First-principles data

At the DFT-r2SCAN level, F on O's site next to Sn on Hf's site in monoclinic HfO2 (space group P21/c) (charge -1, on the O site with 3 Hf at 2.04 to 2.14 Å) shows a q_Bader(Hf) averaged over 2 atoms 3.4 Å from the defect center of 2.63 e, a q_Bader(O) averaged over 2 atoms 3.4 Å from the defect center of -1.35 e, a Bader atomic charge at a single O site (distance to defect centre: 3.5 Å) of -1.30 e, a net Bader charge of one oxygen atom located 3.6 Å from the center of the defect, for the lower-valued of 2 kinds of site there of -1.36 e, a net Bader charge of one oxygen atom located 3.6 Å from the center of the defect, for the higher-valued of 2 kinds of site there of -1.30 e and a Bader atomic charge at a single O site (distance to defect centre: 4.5 Å) of -1.35 e. At the r2SCAN on r2SCAN+rVV10 geometries level, a Hf atom (in C12H15Hf; bonded to H and 10 C, and to O of the surface) of the adsorbed product of the step O-Hf(MeCp)2(OMe)* → O-HfH(MeCp)2* + H2C=O (earlier: Hf(MeCp)2Me(OMe) binds at O-H and loses Me as CH4) on SiO2(101) (α-cristobalite, single SiOH: 4.9 nm⁻²) (0.61 nm⁻² coverage) (remark: the product may have lower forms) shows a Q_Bader of Hf (ground state) of 2.19 e, a Q_Bader of Hf (final state, incl. core-hole charge) of 2.09 e and a screening electrons gained by the adsorbate with the core hole (Bader count, which overstates charge transfer) of 0.20.